Calculated properties

Crystal  Space group  Theory  Remark  Hole effective mass m_h* harmonically averaged over directions [m_e]
InLi2O2F  P-3m1  DFT (PBEsol)  doubtful  1.241
InBi2O4F  C2/m  DFT (r2SCAN)  -  1.448
Sn3MgO4  Pmm2  r2SCAN+rVV10  -  0.574
GaLuO3  R32  TASK  -  1.992